DFT results

r2SCAN+rVV10 run on rearranged fluorinated h-La2O3(0001) (with F) plus 1.7 nm⁻² of adsorbed HF, 1.20 nm² cell (remark: a rebuilt layer, which a real surface needn't reach; from a provisional projection) finished: mean ICOHP of the intact back bonds to La before the modification (lifted surface O bonded to 1 H of the added atoms) = -4.11 eV, mean ICOHP of the intact back bonds to La after the modification (lifted surface O bonded to 1 H of the added atoms) = -3.41 eV